Computed values

Q: What does r2SCAN give for a (01-15)-oriented Hf1 Li2 O6 Te1 surface (R3) (remark: may be polar)?
A: The surface energy γ is 1.6 J/m².

Q: What does r2SCAN+rVV10 give for ThRhSb (F-43m)?
A: The theoretical density is 10.18 g/cc, the signed distance to the hull of all other phases (positive above) is -100 meV atom⁻¹ and the cohesive energy of the solid is 6.15 eV atom⁻¹.

Task: estimate the r2SCAN result for Co5 Ir3 (C2/c).
Answer: theoretical density 14.76 g/cc, signed distance to the hull of all other phases (positive above) 34 meV atom⁻¹, cohesive energy of the solid 5.59 eV atom⁻¹ and density of states at the Fermi level 0.90 per eV per atom

Q: What does r2SCAN give for SrMg2Pd (Cmcm)?
A: The cell volume per atom is 25 A^3/atom.

Q: What does a fit to the RPA's screening (on r2SCAN's bands) give for ZnAlAsS (R3m)?
A: The range-separation parameter μ is 1.22 Å⁻¹.

Task: estimate the r2SCAN result for the (100) surface of CaNi4As3 (Pnma) (no spin).
Answer: surface energy γ 0.7 J/m²

Task: estimate the r2SCAN result for Ru3IrO8 (Immm).
Answer: largest local moment 0.66 Bohr magnetons, spontaneous magnetization 0.05 T, absolute spin polarisation at the Fermi level 6 % and E(lowest non-FM order) − E(FM) -11 meV per magnetic atom

Task: estimate the r2SCAN result for Al3 Co1 O6 (R3).
Answer: shear modulus μ 164 GPa and tensile modulus 405 GPa

Task: estimate the HSE06 result for NaLa2TaO6 (P21/c).
Answer: computed minimum vertical gap between the valence and conduction bands 5.86 eV

Q: What does r2SCAN give for Ba1 In3 Pd1 (Cmcm)?
A: The enthalpy of formation is -0.6 eV atom⁻¹.

Task: estimate the r2SCAN+rVV10 result for K2TeCl6 (P21/c).
Answer: theoretical density 2.72 g/cc, signed distance to the hull of all other phases (positive above) -60 meV atom⁻¹ and cohesive energy of the solid 2.88 eV atom⁻¹
In the lab, K2TeCl6 (phase not stated) shows a density of 2.645 g/cm³.

Q: What does r2SCAN+U give for Li5 Ni1 O4 (Aea2)?
A: The enthalpy of formation is -1.8 eV atom⁻¹.

Task: estimate the r2SCAN result for a (10-12)-oriented Mn2 Zr1 surface (P6_3/mmc).
Answer: surface energy γ 2.1 J/m²

Q: What does diffusion Monte Carlo on cohesion (with LDA's fixed nodes, against r2SCAN) give for AlSiO3 (P-31m)?
A: The DMC correction to the cohesive energy is 0.03 eV atom⁻¹.

Q: What does r2SCAN give for chalcopyrite copper indium sulfide?
A: The net magnetization is 0.0 μB/atom.

Task: estimate the r2SCAN result for Ba4 In1 O8 Sb1 (Cmmm).
Answer: theoretical density 6.53 g/cc, signed distance to the hull of all other phases (positive above) -55 meV atom⁻¹ and cohesive energy of the solid 5.10 eV atom⁻¹

Q: What does r2SCAN give for Sc3Co2Ge3 (Cmcm)?
A: The enthalpy of formation is -0.7 eV atom⁻¹.

Task: estimate the GW (G0W0 from HSE06) result for pyrochlore scandium disilicate (Fd-3m) (start: HSE06).
Answer: computed E_gap 7.2 eV

Q: What does r2SCAN give for B3 Ir1 (P6_3/mmc)?
A: The net magnetization is 0.0 μB/atom.

Task: estimate the r2SCAN result for the (201) surface of Al2TeSe2 (Cc).
Answer: surface energy γ 0.3 J/m²

Task: estimate the r2SCAN result for a (3 1 1)-oriented Au2 Y5 surface (C2/c).
Answer: surface energy γ 1.1 J/m²

Q: What does r2SCAN give for Ga16 Os7 Zr6 (I4mm)?
A: The enthalpy of formation is -0.4 eV atom⁻¹.

Q: What does r2SCAN give for Fe8 Ga1 (I4/mmm)?
A: The theoretical density is 7.96 g/cc, the signed distance to the hull of all other phases (positive above) is 18 meV atom⁻¹, the cohesive energy of the solid is 4.50 eV atom⁻¹ and the density of states at the Fermi level is 0.54 per eV per atom.

Task: estimate the r2SCAN result for the (013) surface of HfTaB2 (Amm2).
Answer: surface energy γ 3.1 J/m²